Calculated properties

We ran GGA-PBE on a freestanding sheet of ordered MnSe0.5Te0.5 (remark: not the ground state) and found that its density of states within about 0.2 eV of the Fermi energy is 0.937 states/eV per atom, its spin polarisation of the electronic states near the Fermi level is 33.24 % and its maximum spin magnetic moment on a single atom is 2.360 μB. We ran GGA-PBE on Si2GeN4 in P21/m (+2% uniaxial strain along [010]) and found that its hole eff. mass (directional harmonic avg.) is 1.049 mₑ. When a freestanding sheet of Sb3InSe2Te4 (+0.75% uniaxial strain in its plane, at right angles to a shortest lattice vector) is calculated with GGA-PBE (remark: doubtful), the E_vac − E_CBM is 4.5 eV. When FeKSSe in Cc, no. 9 is calculated with GGA-PBEsol (remark: not the ground state), the net spin moment is 0.7 μB/atom. When HfVF7 in P2_1, no. 4 is calculated with PBE+U, the calculated band gap on the k-point mesh, which may exceed the true gap (0 if below 0.1 eV) is 3.06 eV. We ran MACE-MPA-0 (machine-learned potential) on Cu4SiCO6 in C2, no. 5 and found that its cell volume per atom is 15 Å³/atom. When Sn2LuCsO6 in Amm2, no. 38 (at 1.5 GPa) is calculated with B3LYP, the calculated min. direct gap is 3.489 eV. When nickel dibromide in R-3m, no. 166 (+2.4% biaxial strain in the (0001) plane) is calculated with r²SCAN+rVV10, the net spin moment is 0.7 μB/atom. When Ga3AlN2P2 in P3m1, no. 156 (+0.8% biaxial strain in the (0001) plane) is calculated with GGA-PBEsol, the out-of-plane strain normal to (0001) is -0.391 %. When OsRuB4 in Pmm2 (-1% biaxial strain in the (001) plane) is calculated with MACE-MPA-0 (machine-learned potential), the strain-induced change in total energy is 3.471 meV per atom and the average of the two in-plane principal stresses (tension taken as positive) is -6.410 GPa. When SiC (P63mc) is measured, the formation enthalpy is -0.338 eV/atom (6H, 298 K). We ran LDA on moissanite-6H (carborundum) (started as P63mc (form 2)) (remark: doubtful: it includes the strain energy of another functional's geometry) and found that its formation energy per atom is -0.3 eV/atom. When Pd3Co5 in Pm, no. 6 (-0.5% biaxial strain in the (100) plane) is calculated with SevenNet-l3i5 (machine-learned potential), the cell volume per atom is 13 Å³/atom. When ε-niobium(III) nitride (started as P63/mmc (form 1)) is calculated with GGA-PBE, the density of states within about 0.2 eV of the Fermi energy is 0.691 states/eV per atom. When CuInF4 in Cmmm is calculated with SevenNet-l3i5 (machine-learned potential), the cell volume per atom is 15 Å³/atom. We ran optB88-vdW on WNbS2Se2 in P-6m2, no. 187 (+2% biaxial strain in the (0001) plane) and found that its cell volume per atom is 21 Å³/atom. When CdNiPt2 in C2/m, no. 12 (+1% biaxial strain in the (010) plane) is calculated with LDA, the density of states within about 0.2 eV of the Fermi energy is 0.983 states/eV per atom, the mean Fermi speed is 3.349 10⁵ m/s and the average of the two in-plane principal stresses (tension taken as positive) is 3.278 GPa.